First-principles data

r2SCAN+SOC predicts that the (110) orthorhombic InRuZr surface (Cmcm, #63) (slab thickness = 8.1 Å) has a density of states within about 0.2 eV of the Fermi energy of 0.601 states/eV per atom. r2SCAN+SOC gives a sheet of IrSnS4 (C2/m) (1 layer) a density of states within about 0.2 eV of the Fermi energy of 0.790 states/eV per atom. r²SCAN gives the (010) monoclinic KRbN₄ surface (C2/m, #12) (slab thickness = 6.7 Å) a density of states within about 0.2 eV of the Fermi energy of 0.676 states/eV per atom. r²SCAN gives the (110) surface of MgTiCuIn (P4mm) (8.5 Å film) a density of states within about 0.2 eV of the Fermi energy of 0.920 states/eV per atom.